{"formula": "sapphire (alumina)", "case": "Zn_{Al}, charge +1, spin 1, about C3 symmetry, nucleus: Al with 6 O at 1.84 to 1.99 Å, 1.99 Å from the atom with the most spin", "xc": "DD-PBE0 on HSE06 geometries", "quadrupole coupling constant CQ(²⁷Al) [MHz]": 4.38, "Voronoi spin population of the atom [electrons]": -0.010}